Calculated properties

4-layer GaSe with stacking sequence AbbA-BccB-CaaC-AccA (registry given bottom first, anions in caps) was studied in r2SCAN+rVV10, where its a (fixed at the monolayer value) equals 3.751 angstrom.

α-In$_{2}$Se$_{3}$-type Ga$_{2}$Se$_{2}$Te QL, atomic order Se-Ga-Se-Ga-Te (bottom first) (polar starting point (bottom metal in tetrahedra, top metal in octahedra), relaxed) was studied in r2SCAN+rVV10 (remark: another form is lower than the polar one), where its lattice constant equals 3.898 angstrom.